DFT results

1. Y2Hf4Ga3N3 [Cmcm], (010) surface: r²SCAN E_surf 1.6 J/m^2
2. (311)-oriented InAgMg surface [F-43m, #216]: r²SCAN E_surf 0.7 J/m^2
3. DyOF [F-43m], (110) surface, another cut: r²SCAN E_surf 1.1 J/m^2
4. (001)-oriented TaMn2Cu3Rb6Se4S8 surface [Fddd, #70]: r²SCAN E_surf 0.1 J/m^2
5. (001)-oriented Y6Cs2Ge5Se7 surface [P1, #1]: r²SCAN E_surf 0.2 J/m^2
6. (0001)-oriented Ti3C2Bi surface [P6_3/mmc, #194]: r²SCAN E_surf 0.5 J/m^2
7. (10-10)-oriented Be3HgTe4 surface [P6_3mc, #186]: r²SCAN E_surf 0.3 J/m^2
8. (11-20)-oriented TaTiN2 surface [P-6m2, #187]: r²SCAN E_surf 2.9 J/m^2
9. (150)-oriented Zn3SbTe2 surface [Cmc2_1, #36]: r2SCAN+rVV10 (remark: perhaps lowered by a distortion) E_surf 0.4 J/m^2
10. (011)-oriented InNi2Nd2 surface [Immm, #71], non-spin-polarized: r²SCAN E_surf 1.1 J/m^2
11. (0001)-oriented Y3KO4F2 surface [P-3m1, #164]: r2SCAN+rVV10 (remark: may be polar) E_surf 1.5 J/m^2
12. (011)-oriented Sn6Cu3Ir8Zr7Sc3Li4Sb4 surface [Pm, #6]: r²SCAN (remark: perhaps lowered by a distortion) E_surf 1.7 J/m^2